Simulation summary

1. Sn2Pb3Se4Te [R3m]: r2SCAN hole mass (harmonic mean over directions) 0.121 m_e